Simulation summary

1. C<sub>12</sub>H<sub>16</sub>Br<sub>2</sub>MnN<sub>8</sub> in C2/c: r²SCAN+rVV10 Bader volume averaged over Mn sites 11.0 Å3, Bader volume averaged over C sites 11.1 Å3, Bader volume averaged over N sites 13.1 Å3, Bader volume averaged over H sites 5.3 Å3, Bader volume averaged over Br sites 38.7 Å3
2. La2NiPd3Sn4 in P-4m2: r2SCAN meta-GGA mean Bader charge on lanthanum atoms 1.60 e, mean Bader charge on nickel atoms -0.47 e, mean Bader charge on palladium atoms -0.99 e, mean Bader charge on tin atoms 0.06 e
3. Sr2SiS8O28 in P21/c: r2SCAN meta-GGA elastic constant C<sub>44</sub> 18.1 GPa, elastic constant C<sub>55</sub> 14.2 GPa, elastic constant C<sub>66</sub> 13.1 GPa, elastic constant C<sub>15</sub> -4.4 GPa, elastic constant C<sub>25</sub> -3.2 GPa, elastic constant C<sub>35</sub> -2.3 GPa
4. WPt<sub>5</sub>Zn<sub>4</sub> in P4/mmm: r2SCAN meta-GGA computed E<sub>gap</sub> 0.00 eV